DFT results

Ni₃Zn₂Ga₂ in R3̄m, no. 166
functional: DFT-r2SCAN
V/N: 13 A^3/atom

YGaSn in I4₁md, no. 109
functional: DFT-r2SCAN
ε1 at 633 nm: -3.8
optical dielectric constant (imaginary part, 633 nm): 18

SrAu₁₁Ga in C2/m, no. 12
functional: DFT-r2SCAN
abs(CQ) for Ga: 41.7 MHz
highest-frequency Ga NQR line: 21.0 MHz

LaScPt₂ in Amm2, no. 38
functional: DFT-r2SCAN
reflectance dip wavelength: 740 nm
reflectivity at the dip wavelength: 41 %

C14H28Eu2N4O24 in P-1
functional: r2SCAN+rVV10
V/N: 9 A^3/atom

BaPtCl₆ in R3̄m, no. 166
functional: r2SCAN+rVV10
conduction-band density-of-states effective mass: 3.2 m₀
effective density of states at the conduction band edge at 300 K: 1.4e+20 per cm³
energy offset of the second conduction band from the first: 0.00 eV
mh*: 2.7 m₀
hole DOS effective mass: 9.0 m₀
Nv at 300 K: 6.8e+20 per cm³

Ti4Mn3Co in Pmmm
functional: DFT-r2SCAN
Co-site Vzz: 2.06 ×10²¹ V/m²
electric field gradient asymmetry η at the cobalt nucleus: 0.10
abs(CQ) for Co: 20.9 MHz
highest-frequency Co NQR line: 4.47 MHz

MnPt₅Zn₄ in P4/mmm, no. 123
functional: r2SCAN+SOC
magnetic anisotropy energy density: -0.63 MJ/m³
magnetocrystalline anisotropy energy: -0.56 meV per magnetic atom

Ag2TeO3 in P21/c
functional: r2SCAN+SOC
spin splitting of the valence band: 0.00 meV
VB spin-splitting coefficient α: 0.00 eV Å
conduction-band spin splitting Δc: 0.00 meV
spin-splitting parameter α of the conduction band: 0.00 eV Å

CaInBi in Cmcm, no. 63
functional: r2SCAN+rVV10
remark: metallic, and in good metals electrons carry most of the heat
B/G: 1.70
longitudinal sound velocity: 3.36 km s⁻¹
vt: 1.93 km s⁻¹
Debye sound velocity vD: 2.15 km s⁻¹
Debye temperature (ΘD): 201 K
minimum phonon thermal conductivity: 0.40 W/(m·K)

Bi₃SeS₃ in P2₁/m, no. 11
functional: r2SCAN+rVV10
average QTAIM charge of Bi: 1.16 e
average QTAIM charge of Se: -0.81 e
average QTAIM charge of S: -0.89 e

C3H3F3LiNO3S in P21/c
functional: r2SCAN+rVV10
average QTAIM charge of F: -0.67 e

Y3Mg3Pd2Zn in P-62m
functional: DFT-r2SCAN
modulus of elasticity in shear: 21.4 GPa
Young's modulus E: 58.2 GPa
Poisson ratio: 0.36
ρ_calc: 5.21 g/cm³
B: 68.6 GPa
universal anisotropy index A^U: 2.4

LaIr₂GeSi in I4mm, no. 107
functional: DFT-r2SCAN
modulus of elasticity in shear: 98.5 GPa
Young's modulus E: 242 GPa
Poisson ratio: 0.23
ρ_calc: 11.4 g/cm³
B: 145 GPa
universal anisotropy index A^U: 0.31

Ti₄Pt₂In₅ in P2/m, no. 10
functional: DFT-r2SCAN
mean Bader atomic volume of titanium: 11.8 Å3
mean Bader atomic volume of platinum: 22.3 Å3
mean Bader atomic volume of indium: 23.7 Å3

LaNbO₄ in Cmc2₁, no. 36
functional: DFT-r2SCAN
hole effective mass along [100]: 1.4 m₀
m*h,∥c: 9.4 m₀
hole mass along the b-axis: 21 m₀

Sr3Ca in P4/mmm
functional: DFT-r2SCAN
Ca-site Vzz: 0.22 ×10²¹ V/m²
electric field gradient asymmetry η at the calcium nucleus: 0.00
abs(CQ) for Ca: 0.221 MHz
highest-frequency Ca NQR line: 0.047 MHz

WSe₆ICl₆ in P1̄, no. 2
functional: r2SCAN+U+rVV10
pressure coefficient of the band gap dE_g/dP: -121 meV/GPa
calculated dE_g/d ln V: 1.99 eV
calculated slope of the minimum direct gap vs. ln(V/V0): 2.11 eV
d ln μ/d ln V of the magnetic moment μ: -0.17
B: 16.5 GPa

CaYCuSe₂S in Cmcm, no. 63
functional: DFT-r2SCAN
occupied S 3p band center relative to the valence band maximum: -3.54 eV

La₂Zn₆Ge₃ in P6̄2m, no. 189
functional: DFT-r2SCAN
mean Bader atomic volume of lanthanum: 22.5 Å3
mean Bader atomic volume of zinc: 16.3 Å3
mean Bader atomic volume of germanium: 22.8 Å3

La₂YSn₂ in P4/mbm, no. 127
functional: DFT-r2SCAN
plasma energy ħω_p: 1.85 eV
Fermi velocity vF (rms): 2.68 ×10⁵ m/s
product of electrical resistivity ρ and carrier mean free path λ: 42.7 ×10⁻¹⁶ Ω m²
ωp,min: 1.34 eV
maximum plasma energy ħω_p: 2.07 eV
ρλ product along the best axis: 36.2 ×10⁻¹⁶ Ω m²

C₂₁H₂₁NO in P1, no. 1
functional: r2SCAN+rVV10 shifted to the HSE06 gap
n(0): 1.82
optical dielectric constant: 3.30
real refractive index (589 nm): 1.89
birefringence Δn at long wavelengths: 0.272
double refraction for 589 nm light: 0.340
Abbe coefficient: 14

Y₂PtSb in Amm2, no. 38
functional: r2SCAN+rVV10
interband ε2 at 3 eV: 14
interband ε2 at 5 eV: 9.2

La₈Ga₂Sb in C2/m, no. 12
functional: DFT-r2SCAN
average QTAIM charge of La: 0.62 e
average QTAIM charge of Ga: -1.62 e
average QTAIM charge of Sb: -1.70 e

CdHPO₃ in R3̄, no. 148
functional: r2SCAN shifted to the HSE06 gap
n(0): 1.70
optical dielectric constant: 2.88
real refractive index (589 nm): 1.72
birefringence Δn at long wavelengths: 0.001
double refraction for 589 nm light: 0.001
Abbe coefficient: 55

HfZrMoPd in P4mm, no. 99
functional: DFT-r2SCAN
mean imaginary dielectric constant ε₂ due to interband transitions at wavelengths of 800 to 2500 nm: 43

MnPd₆In₅ in Cmmm, no. 65
functional: DFT-r2SCAN
V/N: 17 A^3/atom

LaPtGa₂ in Cmcm, no. 63
functional: DFT-r2SCAN
bandgap calculated with spin–orbit coupling (SOC): 0.00 eV

Ti8CN2 in C2/m
functional: DFT-r2SCAN
reflectivity (450 nm): 49 %
reflectivity (550 nm): 51 %
reflectivity (633 nm): 51 %
reflectivity (650 nm): 51 %

La2NiPt3P4 in P-4m2
functional: DFT-r2SCAN
La-site Vzz: 1.81 ×10²¹ V/m²
electric field gradient asymmetry η at the lanthanum nucleus: 0.84
abs(CQ) for La: 9.03 MHz
highest-frequency La NQR line: 1.79 MHz
Ni-site Vzz: 0.51 ×10²¹ V/m²
electric field gradient asymmetry η at the nickel nucleus: 0.00

Ba2CeMnS5 in Cmc21
functional: r2SCAN+rVV10
nearest-neighbour Mn–S distance: 2.32 Å
nearest-neighbour Ce–S distance: 2.64 Å
nearest-neighbour Ba–S distance: 3.07 Å

IrCl6F2 in P21/c
functional: DFT-HSE06
calculated minimum direct energy gap: 1.72 eV